Computed values

r²SCAN+rVV10 run on KLaMnTe3 in Cmcm finished: nearest neighbours (Mn–Te) = 2.70 Å, nearest neighbours (La–Te) = 3.21 Å, nearest neighbours (K–Te) = 3.55 Å